α-quartz SiO2 (space group P3221), Al on Si's site next to S on O's site, charge 0, C1 symmetry by HSE06 at r2SCAN's lattice -> mean distance from Al to 3 O neighbours (for the defect's Al) 1.700 Å
binding of the C2H4NO2⁻ anion to [Ru(C2H4NO2)(H2O)4]²⁺ yielding [Ru(C2H4NO2)2(H2O)2]⁺ + 2 H2O in water, ligand, in any protonation state: glycinate by ωB97M-V/SMD//B3LYP-D4 with 12 explicit outer waters (remark: this method missed its lab check; the method's mean absolute error on like measurements is 1.8 log units) -> log10 of the binding constant at 25 °C 14.5, standard Gibbs energy of reaction at 25 °C -83.0 kJ/mol
β-SiC, silicon-site cadmium (Cd_{Si}) by HSE -> emission width at 300 K (electron capture at charge 0) 0.35 eV
Si (space group Fd-3m), recoiling Si atom, bonded to 4 Si, 144-atom cell at 0 K, kicked about 3° off [100], 52° from pointing at a bonded neighbour, on a line that passes 1.9 Å from the Si atom 1.4 Å ahead, one trajectory after a recoil of 15.7 eV by HSE06 on r2SCAN geometries (remark: not checked against measurements) -> potential energy over the perfect crystal's (at the trajectory's highest frame) 14.57 eV
free-standing TiO2(110) thin film (rutile, P42/mnm, 4 cation layers), double-sided adsorption, 1 NH3 per side per (2×1) cell of 38 Å² by one-shot HSE06 on r2SCAN+rVV10 orbitals and geometries (remark: not checked against measurements; sensitive to the arrangement of H; one-shot gaps come out too wide in this compound; the k-mesh can miss a band edge) -> electron affinity (from the bulk band edge, mean of both faces) 2.46 eV
β-Si3N4(0001) with 6.0 NH2 and 6.0 NH per nm², reaction N-SiH2(NEt2)* + H → N-SiH2* + HNEt2 (ligand's removal by a hydrogen atom; following N-H* + SiH2(NEt2)2 → N-SiH2(NEt2)* + HNEt2; the grafted Si is bonded to one NH of the surface), 1.50 nm² cell by r2SCAN+rVV10 (remark: not checked against measurements) -> adsorption energy before reaction (negative if bound) -0.06 eV, reaction energy (from the separated reactants to the separated products) -0.11 eV
Ge-Ge bond cleavage in GeH(GeH3)F-GeH3 (a cluster model of germanium) by OH⁻ in aqueous solution, associative pathway, 3 additional explicit waters, etchant concentration 1 mol/L by LC-ωPBE-D3(BJ)/SMD//B3LYP-D4 (remark: this method missed its lab check; the change with temperature is unreliable; ωB97M-V's barriers for Ge and SiGe are far above those from measured etch rates) -> log10 of the Eyring rate per bond in s⁻¹ (80 °C, 1 mol/L of etchant) -2.3
CH2CHO on W(110) by RPBE//rev-vdW-DF2 (remark: the same calculation in rev-vdW-DF2 missed its lab check) -> formation energy (against CH4(g), H2O(g) and H2(g)) 1.75 eV
bare RuAl(110), Cl atom (bonded to Ta) of intact adsorbed TaCl5, coverage 1.00 per nm² by r2SCAN on r2SCAN+rVV10 geometries (remark: at best metastable, as a reacted form is lower) -> Bader charge of Cl (ground state) -0.54 e
the gas-phase dissociative electron attachment e⁻ + Hf(NMe2)(OEt) → Hf(OEt) + NMe2⁻ by PBE0-D3(BJ)//ωB97X-D3(BJ) (remark: not checked against measurements) -> thermochemical threshold energy at 0 K 3.37 eV
added fluorine atom in amorphous W2N, averaged over structural models by r²SCAN (remark: not checked against measurements; the glass itself settled at a site, which makes this unsure; a most stable site has a host atom moved to another place, and a lower one may have been missed; a cell of the glass isn't fully settled; a learned potential made the glass) -> zero-point correction to the solution energy at the most stable site (from F2 gas) 0.02 eV
single F-for-O substitution in an amorphous oxide with cation composition In:Ga:Zn = 10:1:1, on the site of a host O formerly bound to In (2.11 Å), In (2.18 Å), In (2.20 Å) and In (2.44 Å) by HISS (remark: a learned potential made the glass; not checked against measurements; one site in one model) -> reaction energy of filling the O vacancy (negative if favourable) (from ½F2, charge 0 when empty and +1 when filled, Fermi level at the conduction band minimum) -5.08 eV, reaction energy of filling the O vacancy (negative if favourable) (from ½F2, charge +2 when empty and +1 when filled, Fermi level at the conduction band minimum) -5.02 eV
a-InGaZnO4, Ga atom (neighbours O at 1.82, 1.84, 1.84 and 1.87 Å; nearest metal Ga at 3.08 Å), quenched sample no. 2, free of defects by r²SCAN (remark: not checked against measurements; a learned potential made the glass) -> initial-state Ga 1s binding-energy shift (relative to its element's mean in the defect-free film) -0.07 eV
monoclinic HfO2, space group P21/c, doped with indium (18.8% of cation sites) and containing 4.69% compensating oxygen vacancies, 0 GPa, Hf26In6O61 quasirandom supercell, single configuration by r²SCAN (remark: not checked against measurements) -> energy relative to the polar Pca21 phase -52.8 meV per formula unit
TaN (space group P-6m2), free-standing 1.17 nm thick (11-20) film, 8 atomic layers by r²SCAN (remark: magnetic here, unlike the bulk, perhaps spuriously; functionals differ widely on its moments; another spin state competes) -> density of states at the Fermi level 0.254 states/(eV atom)
reaction cyclo[C(CH2CH3)CH2CH2CHCH]* → EtCpH* + H* on Si-terminated CoSi2(111), EtCpH: 1-ethylcyclopentadiene by RPBE//rev-vdW-DF2 (remark: not checked against measurements) -> reaction energy (each species adsorbed separately) 0.61 eV
rutile-structured TiO2 with Ta-for-Ti substitutions and Ti vacancies (4 and 1, respectively, per 16 f.u.), lowest-energy configuration found, relaxed to zero stress, space group F222, parent rutile axes with a ≤ b by DFT-LDA (remark: the same calculation in r2SCAN+rVV10 missed its lab check; the rutile cell can't hold a distortion that may lower it; functionals disagree on whether it's polar; undoped rutile TiO2 comes out much too soft) -> soft-mode frequency along a 44 cm-1, soft-mode frequency along b 44 cm-1, soft-mode frequency along c 71 cm-1, soft-mode share of the ionic permittivity along a 0.46, soft-mode share of the ionic permittivity along b 0.46, soft-mode share of the ionic permittivity along c 0.18
V_In with added H near the a-HfO2/a-In3GaZn2O8 interface, distance from interface 1 into the amorphous In3GaZn2O8: 3.2 Å by r²SCAN (remark: one site in one model; not checked against measurements) -> binding energy (positive if bound) relative to interstitial H 6.3 Å into the amorphous In3GaZn2O8 (Fermi level at mid-gap of amorphous In3GaZn2O8) 1.05 eV, binding energy (positive if bound) relative to interstitial H 6.3 Å into the amorphous In3GaZn2O8 (Fermi level at the CBM of amorphous In3GaZn2O8) 1.42 eV
cubic CaF2 (space group #225), nitrogen interstitial defect (N_{i}) by r²SCAN (remark: the guest may have taken a host atom's site) -> Bader charge of the N atom (defect charge -3) -1.87 e
Ti-site Mg dopant–oxygen vacancy complex at the 180° (100) domain wall in tetragonal PbTiO3, coherently strained to SrTiO3 in the ab plane, complex in the 0 charge state occupying (0.5, 0.5, 0.5) and (0.5, 0, 0.5) of the nonpolar parent structure, one every 65 Å² of wall, wall moves with no bowing or kinks allowed by LDA on r2SCAN+rVV10 geometries (remark: not checked against measurements; may not be converged with the cell's length) -> barrier for the wall to step through the defect (easier direction) 0.149 eV, barrier for the wall to step through the defect (harder direction) 0.150 eV, highest overall climb for the wall to pass the defect (easier direction) 0.866 eV, highest overall climb for the wall to pass the defect (harder direction) 0.867 eV, barrier for the same area of wall without the defect 0.360 eV
amorphous oxide with a metal composition of In:Ga:Zn = 2:2:1, O atom (bonded to 1 Ga and 2 Zn; 3.09 Å from the defect) at interstitial H (charge -1; as H on metal; nearest metals Zn at 1.6 Å, In at 1.9 Å, In at 3.0 Å, Zn at 3.3 Å and Zn at 3.3 Å) by LAK on r2SCAN geometries (remark: such values missed their lab check; a learned potential made the glass; usually not the lowest form at this charge; includes a lasting rearrangement of the glass) -> quadrupole coupling C_Q of ¹⁷O 3.47 MHz
the gas-phase reaction VEt4 → VHEt3 + C2H4 by ωB97M-V//PBE0-D3(BJ) (remark: not checked against measurements) -> reaction enthalpy at 298 K 130.1 kJ/mol, Gibbs energy of reaction at 298 K and 1 bar 82 kJ/mol, Gibbs energy of reaction at 500 K and 1 bar 47 kJ/mol, Gibbs energy of reaction at 700 K and 1 bar 13 kJ/mol
a-HfO2 slab with 6.7 surface OH per nm², reaction [C6H5N]H* + Hf(NEtMe)4 → [C6H5N]Hf(NEtMe)3* + HNEtMe (Hf(NEtMe)4 = tetrakis(ethylmethylamido)hafnium) at a full inhibitor layer of aniline (bound by aniline + OH* → C6H6N* + H2O; 4.2 per nm²), 1.19 nm² supercell by optB88-vdW//r2SCAN+rVV10 (remark: not checked against measurements; one patch of a glass that a learned potential made) -> reaction energy (from the separated reactants to the adsorbed products) 1.32 eV, reaction energy (from the separated reactants to the separated products) 0.89 eV
pyrite-type RhSe2, geometry optimized at the r²SCAN level by PBEsol + Boltzmann transport with a constant relaxation time (remark: the same calculation in r2SCAN missed its lab check on Hall coefficients for a constant mean free path) -> ordinary weak-field Hall coefficient at 295 K (negative if electron-like) -2.27 ×10⁻¹⁰ m³/C
Ta(C2H5)Cl4(a) → Ta(C2H4)Cl4(a) + H(a) on the Al-terminated (110) face of Al3Ta by harmonic transition-state theory on r2SCAN+rVV10//rev-vdW-DF2 (remark: the same calculation in rev-vdW-DF2 missed its lab check on barriers; the barrier may be too low, as DFT didn't follow the whole path) -> log10 of the forward rate constant in s⁻¹ (200 °C) 4.8, log10 of the forward rate constant in s⁻¹ (300 °C) 6.1, log10 of the forward rate constant in s⁻¹ (400 °C) 7.1, log10 of the backward rate constant in s⁻¹ (300 °C, per site at unit coverages) 9.4
reaction PH(SiH3)(g) + e⁻ → PH⁻(g) + SiH3⁺(g) + e⁻ by PBE0-D3(BJ)//ωB97X-D3(BJ) (remark: not checked against measurements) -> thermochemical threshold energy at 0 K 10.08 eV
m-ZrO2, oxygen self-interstitial (O_{i}), q = +2, point group C1 by HSE06 at r2SCAN's lattice -> mean distance from O to 2 O neighbours (for the defect's O) 1.431 Å
Ni adatom defect in free-standing monolayer GaSe by dielectric-dependent range-separated hybrid r2SCAN -> most stable charge with Fermi level in mid gap 0.00 e, highest stable charge 1 e, lowest stable charge -1 e
gas-phase dissociation dmp⁻ → (CH3)2NCH2CH2CH⁻ + H, parent molecule: 3-dimethylaminopropyl radical by ωB97M-V//ωB97X-D3(BJ) (remark: not checked against measurements) -> dissociation energy at 0 K 4.00 eV
2H-WS2 (space group P63/mmc), I on S's site by HSE (remark: this method missed its lab check) -> highest stable charge 1 e
hexafluorobutadiene adsorbed on bare Cu(111), undissociated, 1.14 molecules/nm² by r2SCAN+rVV10 (remark: this method missed its lab check) -> adsorption energy (negative if bound) -0.68 eV
α-Al2O3 (space group R-3c), Si on Al's site, charge 0, spin 1/2, about C3 symmetry, nucleus: Al with 6 O at 1.85 to 1.97 Å, 3.14 Å from the atom with the most spin, mean of 3 alike by DD-PBE0 on HSE06 geometries (remark: this charge is never the stable one; the isotropic part lacks core polarization) -> isotropic ²⁷Al hyperfine coupling a 6.03 MHz, axial ²⁷Al hyperfine coupling b (A∥ = a + 2b) 0.56 MHz